Calculated properties

Compound  Symmetry  Case  Functional  Remark  Result
Li2IrIn  #216  monocrystalline with (110) top facet, current flow in the plane of that facet and normal to [1-10], zero surface specularity  r²SCAN + a Boltzmann size-effect model  not checked against measurements; its bulk resistivity comes from a calculation that missed its lab check  line resistivity at 295 K (5 nm CD, aspect ratio 1) 34.8 μΩ-cm; line resistivity at 295 K (10 nm CD, aspect ratio 1) 21.2 μΩ-cm; line resistivity at 295 K (20 nm CD, aspect ratio 1) 14.2 μΩ-cm
HfCp2Cl2 adsorbed on amorphous Al2O3 with 7.2 OH per nm²  -  adsorbed without dissociation, 0.90/nm²  HSE06-D3//r²SCAN+rVV10  not checked against measurements; one small patch, and a learned potential made the glass; the surface is metastable, as it has a lower form  adsorption energy (negative if bound) -1.53 eV
Al(CH3)F2 adsorbate on RuAl(100), Al-terminated  -  -  optB88-vdW//rev-vdW-DF2  the same calculation in rev-vdW-DF2 missed its lab check on binding energies  ΔG of adsorption at 200 °C and a pressure of 10 Pa, harmonic adsorbate model -1.11 eV; ΔG of adsorption at 300 °C and a pressure of 10 Pa, harmonic adsorbate model -0.83 eV; ΔG of adsorption at 400 °C and a pressure of 10 Pa, harmonic adsorbate model -0.55 eV
pristine Cu2O(111)  -  ordered monolayer of the thiol C12H10S (R-SH → RS* + H*, R = biphenyl-4-yl, H* on a surface anion), 4.84 molecules/nm², 3 per cell  rev-vdW-DF2  this kind of calculation missed its lab check; such changes were mostly too negative; a non-stoichiometric surface may be more stable; the molecules pull a cation off the surface, and may etch it  ΔΦ (vacuum level shift, no band bending) -1.42 eV
C–Ti pair (neutral atoms, isolated)  -  pair energy minus the sum of the isolated-atom energies, lowest state found  scalar-relativistic MP2  not checked against measurements  interaction energy at a separation of 1.4 Å -3.508 eV
dissociative electron ionisation of an isolated Sn(OH)3 molecule into Sn(OH)2⁺, neutral OH and 2 outgoing electrons  -  -  PBE0-D3(BJ)//ωB97X-D3(BJ)  not checked against measurements  minimum energy thermochemically required for the reaction at 0 K 11.10 eV
Ta3B4  Immm  r2SCAN structure, axes a < b < c  r²SCAN + Boltzmann transport with a constant mean free path  this method missed its lab check  single-band carrier concentration at 295 K from the absolute value of the mean R_H 4.94 ×10²² cm⁻³; Hall mobility at 295 K normalized to a 1 nm mean free path 1.19 cm²/(V s)
gas-phase reaction Si(iBu)F3 → SiF3 + iBu  -  -  ωB97M-V//PBE0-D3(BJ)  -  bond dissociation energy at 298 K (as an enthalpy) 419.3 kJ/mol; ΔG (298 K, 1 bar) 364 kJ/mol; ΔG (500 K, 1 bar) 324 kJ/mol; ΔG (700 K, 1 bar) 284 kJ/mol
gas-phase reaction Bi(NMe2)3 + NH3 → Bi(NH2)(NMe2)2 + HNMe2  -  -  ωB97M-V//PBE0-D3(BJ)  not checked against measurements; the barrier from the reactants' complex may be much higher  one-step barrier height in enthalpy at 298 K with respect to the free reactants 57.3 kJ/mol; G_TS − ΣG(separated reactants) at 298 K and 1 bar, one step 102 kJ/mol; G_TS − ΣG(separated reactants) at 500 K and 1 bar, one step 133 kJ/mol; G_TS − ΣG(separated reactants) at 700 K and 1 bar, one step 162 kJ/mol
elementary step SiHCl* → SiCl* + H* on the Si-terminated (011) surface of PtSi (axes b < a < c)  -  -  RPBE//rev-vdW-DF2  not checked against measurements  reaction energy relative to isolated adsorbed species, without coadsorbate interactions -0.47 eV
gas-phase dissociation W(NtBu)⁺ → W⁺ + NtBu  -  -  ωB97M-V//ωB97X-D3(BJ)  not checked against measurements  ΔE of dissociation at 0 K 6.20 eV
tungsten disilicide  #139  Ta diffusion via vacancies, W sublattice, paired with V_W, rich limits at the elemental references or the onset of spontaneous vacancy formation, other compounds not considered  PBEsol on r²SCAN geometries  the same calculation in r2SCAN missed its lab check; may not be converged with the cell's size; a structure wasn't relaxed in its final electronic state; an upper bound; diffusion in real samples may be far faster  diffusion activation energy at the equilibrium vacancy concentration under W-rich conditions 10.09 eV; diffusion activation energy at the equilibrium vacancy concentration under Si-rich conditions 8.75 eV
Ne–Rh pair (neutral atoms, isolated)  -  lowest-energy electronic solution found, classical scattering integral over the repulsive part of the pair potential, energy as E_CM  scalar-relativistic ωB97M-V  not checked against measurements  elastic momentum-transfer cross section Q_m at 100 eV 3.16 Å²; elastic momentum-transfer cross section Q_m at 300 eV 1.84 Å²; elastic momentum-transfer cross section Q_m at 1000 eV 0.926 Å²; elastic momentum-transfer cross section Q_m at 3000 eV 0.436 Å²
Si(100)-(2×1), with one F on each dimer atom  -  etch step (*Si)2(*SiF)CF + HF(g) → (*Si)(*SiF)CHF + *SiF (HF breaking the C-Si back bond; C in place of the reacting Si atom), 1.18 nm² cell  r²SCAN+rVV10  -  C-H distance at the transition state (a bond that the reaction forms) 1.45 Å; Si-F distance at the transition state (a bond that the reaction forms) 2.03 Å; hydrogen–fluorine separation in the transition state for the bond that breaks 1.12 Å; carbon–silicon separation in the transition state for the bond that breaks 2.53 Å; lower limit for the imaginary reaction-coordinate frequency of the activated complex 1037 cm-1
amorphous In-Ga-Zn oxide (In:Ga:Zn = 1:1:4)  -  O atom (neighbours Ga at 1.89 Å (which has 4 O), Zn at 1.96 Å (4 O), Zn at 2.04 Å (4 O), Zn at 2.09 Å (5 O); 2.46 Å from the defect) at an O vacancy (charge +2; the missing O was bonded to 1 In and 3 Zn; nearest metals Zn at 2.0 Å, Zn at 2.3 Å, In at 2.4 Å, Zn at 2.6 Å and Zn at 3.3 Å)  LAK with a full core hole on r²SCAN geometries  such values missed their lab check; a learned potential made the glass  oxygen K-edge absorption threshold shift ΔE relative to the same atom in the absence of the defect 0.36 eV; E_centroid(with defect) − E_centroid(without defect) for the same atom's O K-edge absorption -0.29 eV
the reaction SiCl4* → SiCl3* + Cl* on Si-terminated tetragonal MoSi2(112)  -  -  optB88-vdW//rev-vdW-DF2  the same calculation in rev-vdW-DF2 missed its lab check  forward activation barrier from the adsorbed reactant 0.87 eV; saddle-point energy with respect to the gaseous reactant 0.36 eV